{"compound": "Ga2AlAs3", "space_group": "Cm", "system": "tin at the gallium position (SnGa), 1 in every 10 substituted", "method": "DFT-PBE", "remark": "doubtful", "substitution energy [eV]": 1.3}
{"compound": "Ca3TiCBi2", "space_group": "P-6m2", "system": "germanium at the bismuth position (GeBi), 1 in every 8 substituted", "method": "DFT-PBEsol", "remark": "doubtful: it includes the strain energy of another functional's geometry", "substitution energy [eV]": 0.4}
{"compound": "Pb2SnBr2I4", "space_group": "P3m1", "system": "sulfur at the bromine position (SBr) (next to 3 Pb), 1 in every 8 substituted", "method": "PBE+D3", "remark": "doubtful: it includes the strain energy of another functional's geometry", "substitution energy [eV]": 2.3}
{"compound": "ordered Ba0.5Sr0.5Si2", "space_group": "P2/m", "system": "rubidium at the barium position (RbBa), 1 in every 4 substituted", "method": "PET-OMAD-S (machine-learned potential)", "substitution energy [eV]": 1.5}
{"compound": "ZrPtSi2", "space_group": "Pmn2_1", "system": "iridium at the platinum position (IrPt), 1 in every 8 substituted", "method": "DFT (r2SCAN)", "remark": "doubtful: it includes the strain energy of another functional's geometry", "substitution energy [eV]": -0.2}
{"compound": "Cu2InScO4", "space_group": "P2/m", "system": "Cd substituting for In, 1 in 4", "method": "DFT-PBEsol", "substitution energy [eV]": 1.7}
{"compound": "MoPO5", "space_group": "P4/n", "system": "Ge substituting for P, 1 in 4", "method": "DFT (r2SCAN)", "remark": "doubtful: it includes the strain energy of another functional's geometry", "substitution energy [eV]": 2.9}
{"compound": "demicheleite-(I) (BiSI)", "space_group": "Pnma", "system": "Se substituting for I, 1 in 8", "method": "DFT (LDA)", "remark": "doubtful: it includes the strain energy of another functional's geometry", "substitution energy [eV]": 2.0}
{"compound": "ordered In0.25Ga0.75Sb", "space_group": "R3m", "system": "selenium at the antimony position (SeSb) (site 2 of 4), 1 in every 16 substituted", "method": "DFT-PBEsol", "remark": "doubtful: it includes the strain energy of another functional's geometry", "substitution energy [eV]": -0.2}
{"compound": "SrHfSb2", "space_group": "R-3m", "system": "selenium at the antimony position (SeSb), 1 in every 14 substituted", "method": "SevenNet-0 (machine-learned potential)", "substitution energy [eV]": -1.5}
{"compound": "Pb2CGe", "space_group": "R3m", "system": "nitrogen at the carbon position (NC), 1 in every 7 substituted", "method": "PET-OMAD-S (machine-learned potential)", "substitution energy [eV]": -1.3}
{"compound": "YSe", "space_group": "I4/mmm", "system": "chlorine at the selenium position (ClSe), biaxial ε∥ = -2.4% on (001), doping level 1/16", "method": "DFT (r2SCAN)", "remark": "doubtful: it includes the strain energy of another functional's geometry", "substitution energy [eV]": 1.3}
{"compound": "PbSnSe2", "space_group": "R-3m", "system": "antimony at the tin position (SbSn), 1 in every 7 substituted", "method": "MACE-MPA-0 (machine-learned potential)", "substitution energy [eV]": 0.7}
{"compound": "zinc-blende GaN", "space_group": "F-43m", "system": "selenium at the nitrogen position (SeN), 1 in every 16 substituted", "method": "TPSS", "remark": "doubtful: it includes the strain energy of another functional's geometry", "substitution energy [eV]": 2.6}
{"compound": "WMoSTe3", "space_group": "P3m1", "system": "vanadium at the molybdenum position, 1 in every 4 substituted", "method": "vdW-DF-cx", "remark": "doubtful: it includes the strain energy of another functional's geometry", "substitution energy [eV]": 0.0}
{"compound": "D023 HfAl3", "space_group": "I4/mmm", "system": "tantalum at the hafnium position (TaHf), 1 in every 10 substituted", "method": "DFT (LDA)", "substitution energy [eV]": 0.7}
{"compound": "InAlPSb", "space_group": "P1", "system": "silicon at the aluminum position (SiAl) (site 3 of 3), 1 in every 6 substituted", "method": "DFT-PBEsol", "remark": "doubtful: it includes the strain energy of another functional's geometry", "substitution energy [eV]": 1.4}
{"compound": "ordered Si0.5Ge0.5O2", "space_group": "Pnc2", "system": "gallium at the germanium position (GaGe), 1 in every 4 substituted", "method": "revPBE+D3(BJ)", "remark": "doubtful: it includes the strain energy of another functional's geometry", "substitution energy [eV]": 0.9}
{"compound": "NbW2MoSe8", "space_group": "Pmm2", "system": "antimony at the tungsten position (SbW) (site 2 of 2), 1 in every 4 substituted", "method": "PBE+D3(BJ)", "substitution energy [eV]": 3.4}
{"compound": "TaMoSe4", "space_group": "P-6m2", "system": "arsenic at the selenium position (AsSe) (next to 3 Ta), 1 in every 16 substituted", "method": "PET-MAD-S 1.6 (machine-learned potential)", "remark": "doubtful: it includes the strain energy of another functional's geometry", "substitution energy [eV]": 1.5}
{"compound": "KAlSiO4", "space_group": "P31c", "system": "germanium at the silicon position (GeSi), 1 in every 6 substituted", "method": "DFT-PBEsol", "substitution energy [eV]": 3.7}
{"compound": "ordered SnS1.75Se0.25", "space_group": "P3m1", "system": "chlorine at the sulfur position (ClS) (site 7 of 7), 1 in every 21 substituted", "method": "PBE+D3(BJ)", "substitution energy [eV]": -0.1}
{"compound": "CoPdSi", "space_group": "P-62m", "system": "As substituting for Si (next to 6 Co and 3 Pd), 1 in 9", "method": "DFT-PBEsol", "substitution energy [eV]": 0.8}
{"compound": "Li2Si", "space_group": "R-3m", "system": "germanium at the silicon position (GeSi), 1 in every 8 substituted", "method": "DFT-PBEsol", "substitution energy [eV]": -0.3}